Simulation summary

* Pb6MoW3O18 (R3), on the lattice of Ba6MoW3O18: r²SCAN (remark: doubtful) electron effective mass 6.62 electron masses
* Cd4ZnS5 (R3m), +2.4% biaxial strain in the (0001) plane, other dimensions held: vdW-DF2 electron effective mass 0.12 electron masses
* Cd2ZnSSe2 (Cmc21), +2.4% uniaxial strain along [100]: mBJ electron effective mass 0.20 electron masses
* orthorhombic yttrium lutetium oxide (YLuO3) (Pnma), (100) biaxial strain, ε = +1.5%: r²SCAN electron effective mass 0.46 electron masses